Calculated properties

formula & system & method & remark & result \\
\hline
isolated neutral Fe–Cu atom pair & lowest electronic state found, relative to the separated-atom limit & scalar-relativistic Hartree-Fock & not checked against measurements & interaction energy at a separation of 0.6 Å 614.9 eV; interaction energy at a separation of 0.7 Å 347.3 eV; interaction energy at a separation of 0.8 Å 209.2 eV; interaction energy at a separation of 0.9 Å 131.3 eV; interaction energy at a separation of 1 Å 83.51 eV; interaction energy at a separation of 1.1 Å 53.58 eV \\
OSG (SiCOH) with one methyl group per Si atom (modeled as Si$_{22}$C$_{22}$O$_{33}$H$_{66}$) & reaction Si-CH3 + HF → Si-F + CH4 of one molecule with one Si-CH3 bond, scissile bond of 1.85 Å chosen to give a low-energy transition structure, attacked Si center bearing 2 O and 2 C, departing C bearing 3 H and 1 Si, angled 111°, 111° and 113° from that bond & rev-vdW-DF2 on r²SCAN+rVV10 geometries & barely checked against measurements; the glass is a bond-switching model; probably about 0.2 eV too low, to judge by coupled cluster on molecules & ΔE‡ (relative to the separated gas molecule and glass) 1.24 eV; barrier height from the molecule's lowest-energy configuration adjacent to the bond 1.70 eV \\
THF-loss channel leading to InCl$_{3}$⁻ in gas-phase DEA to InCl$_{3}$·THF & thf: tetrahydrofuran & ωB97M-V//ωB97X-D3(BJ) & not checked against measurements & minimum energy thermochemically required for the reaction at 0 K -1.24 eV \\
N(CH$_{3}$)$_{2}$ transfer from adsorbed Ti(N(CH$_{3}$)$_{2}$)Cl$_{2}$ to the Al-terminated Al$_{3}$Ti(110) surface to leave adsorbed TiCl$_{2}$ & - & optB88-vdW//rev-vdW-DF2 & the same calculation in rev-vdW-DF2 missed its lab check & activation barrier relative to the adsorbed reactant 0.91 eV \\
gas-phase dissociation SiCl2(NMe3) → SiCl2 + NMe3 & - & PBE0-D3(BJ)//ωB97X-D3(BJ) & not checked against measurements & 0 K bond dissociation energy 1.21 eV \\
reaction Ru(tmm)* + O* → Ru(CH2C(CH)CH2)* + OH* on Ru(10-15) & tmm: trimethylenemethane & r²SCAN+rVV10//rev-vdW-DF2 & this method puts whole depositions too far uphill & reaction energy with each species adsorbed separately 0.17 eV \\
surface-fluorinated bixbyite In$_{2}$O$_{3}$(111) (3.4 × 10¹⁴ bridging F/cm²) after HF uptake of 1.1 × 10¹⁴ cm⁻² & removal of one surface atom as InF3(g), in-plane supercell area: 1.78 nm2 & HSE06//r²SCAN+rVV10 & not checked against measurements; a rebuilt layer, which a real surface needn't reach; an upper bound & lowest-energy removal cost among the sites examined, any ligands taken off the surface 4.70 eV \\
amorphous SiO2 & reaction Si-O + H2 → Si-H + H-O of one molecule with one Si-O bond, at one 1.63 Å bond picked as typical, with the attacked Si bonded to 4 O, and the leaving O to 2 Si at an angle of 142° to the bond & r²SCAN on r²SCAN+rVV10 geometries & not checked against measurements; a learned potential made the glass & energy of the molecular precursor state relative to the gas-phase molecule plus the empty glass -0.04 eV \\
reaction MoO2(acac)2* → MoO(acac)2* + O* on Mo(110) precovered with 3.4 C2H5 per nm² & 1.75 nm² cell, acac: acetylacetonate & rev-vdW-DF2 & - & breaking Mo-O bond distance at the TS 3.07 Å; magnitude of the imaginary frequency at the transition state in the rigid-slab approximation 186 cm-1; net charge on the adsorbate at the saddle point (Bader partitioning) -2.84 e; zero-point vibrational energy correction to the forward reaction barrier -0.02 eV \\
V_N near the SiO$_{2}$/GaN(1$\bar{1}$00) interface & 1.8 Å into the GaN from interface 2, at a site bonded to 4 Ga, Fermi level at the VBM of GaN, against N2 molecules & hybrid DFT (HSE06) & one site in one model; the defect moves or rebonds away from this site; not checked against measurements & defect formation energy in charge state +1 -0.71 eV \\
the reaction SiCl2CH2CHCH2* → CH2CHCH2* + SiCl2* on Ni-terminated δ-Ni2Si(100) (axes b < a < c) & - & harmonic transition-state theory on rev-vdW-DF2 & this method missed its lab check on barriers & 200 °C forward rate constant, log10(k/s⁻¹) 2.8; 300 °C forward rate constant, log10(k/s⁻¹) 4.5; 400 °C forward rate constant, log10(k/s⁻¹) 5.7; log₁₀(k_−1/s⁻¹), reverse step, per site with θ = 1 for each reacting adsorbate, T = 300 °C 6.0 \\
amorphous Si$_{3}$N$_{4}$ with surface densities of 4.3 NH$_{2}$ and 4.3 NH per nm² & tetrakis(dimethylamido)hafnium adsorbed on a full inhibitor layer of butyltrihydroxysilane (bound by Si(nBu)(OH)3 + NH2* → SiC4H11O3* + NH3; 3.4 per nm²), lateral cell area 1.16 nm², under 10 Pa of gas & transition-state theory on optB88-vdW//r²SCAN+rVV10 & not checked against measurements; one patch of a glass that a learned potential made; the slab has a lower form; with estimated vibrations & log10 of the equilibrium fractional coverage of the molecular (non-dissociated) precursor state at 250 °C, ignoring its reactions -5.7 \\